Crystal & Symmetry & Case & Method & Theoretical band gap E$_g$ [eV] \\
\hline
calcium cyanamide & #166 & ε$_{biax}$ = +0.75% in the (0001) plane & WC & 3.59 \\